First-principles data

According to r²SCAN, a neutral missing O atom in tetragonal LaCu2BiO2Te2 [P4mm] (32-atom supercell, elemental reference states) has a defect formation enthalpy ΔHf of 4.18 eV.
At the r²SCAN level, a neutral missing Al atom in tetragonal MgAg6Al [P4/mmm] (32-atom supercell, elemental reference states) shows a defect formation enthalpy ΔHf of 0.98 eV.
At the vdW-DF-cx level, a neutral missing C atom in tetragonal Ti2VCN2 [I4mm] (30-atom supercell, elemental reference states) (remark: doubtful: it includes the strain energy of another functional's geometry) shows a defect formation enthalpy ΔHf of 1.20 eV.
According to PBEsol, a neutral Ir-on-Hf antisite (site 1 of 3) in Hf6Ir5Rh [P-1] (24-atom cell, from the pure elements) has a defect formation enthalpy ΔHf of 2.92 eV.
At the SevenNet-l3i5 (machine-learned potential) level, neutral antisite Mg on the Au sublattice (site 3 of 5) in tetragonal MgMnAu14 [P4/mmm] (32-atom supercell, elemental reference states) shows a defect formation enthalpy ΔHf of -1.53 eV.
According to r2SCAN+SOC, a neutral Sn vacancy in ZnSn2 [Fm-3m] (24-atom cell, Sn-rich) (remark: doubtful) has a defect formation enthalpy ΔHf of 0.46 eV.
According to r²SCAN, a neutral missing Cu atom (next to 6 Cu, 5 La and 1 Zn) in trigonal La3Cu8Zn [P3m1] (36-atom supercell, elemental reference states) has a defect formation enthalpy ΔHf of 0.82 eV.
According to r²SCAN, a neutral missing O atom (site 5 of 5) in monoclinic Ba2OsHO6 [Cm] (30-atom supercell, elemental reference states) (remark: not the ground state; doubtful) has a defect formation enthalpy ΔHf of 2.10 eV.
According to PBEsol, a neutral missing Y atom (4-fold site) in tetragonal Y5Ir4In [P4/mmm] (40-atom supercell, elemental reference states) has a defect formation enthalpy ΔHf of 3.26 eV.
At the PBEsol level, a neutral missing Na atom (site 1 of 2) in monoclinic Na2NiPbO4 [P2/m] (32-atom supercell, elemental reference states) shows a defect formation enthalpy ΔHf of 2.15 eV.
At the PET-OMAD-S (machine-learned potential) level, neutral antisite Mo on the Nb sublattice (site 4 of 5) in tetragonal TaNb14Mo [P4/mmm] (32-atom supercell, elemental reference states) shows a defect formation enthalpy ΔHf of -0.25 eV.
According to r2SCAN+SOC, neutral antisite Au on the Cu sublattice (next to 1 Au, 1 In and 6 Sn) in rhombohedral Au2Cu3InSn6 [R-3] (24-atom supercell, elemental reference states) (remark: doubtful: it includes the strain energy of another functional's geometry) has a defect formation enthalpy ΔHf of -0.28 eV.
According to PBEsol, a neutral missing Al atom in cubic Sr2MoAlO6 [Fm-3m] (40-atom supercell, elemental reference states) (remark: doubtful) has a defect formation enthalpy ΔHf of 5.16 eV.
According to PET-MAD-S 1.6 (machine-learned potential), a neutral missing Mg atom in monoclinic Ba5Sr5Mg2 [C2/m] (36-atom supercell, elemental reference states) has a defect formation enthalpy ΔHf of 0.62 eV.
At the PBEsol level, a neutral missing Ag atom in orthorhombic Au5Ag [Amm2] (Ag-rich environment, 36 atoms per supercell) shows a defect formation enthalpy ΔHf of 0.86 eV.
According to HSE06, neutral antisite S on the Sn sublattice in orthorhombic Pb3SnSSe3 [Amm2] (32-atom supercell, elemental reference states) (remark: doubtful: it includes the strain energy of another functional's geometry) has a defect formation enthalpy ΔHf of 2.10 eV.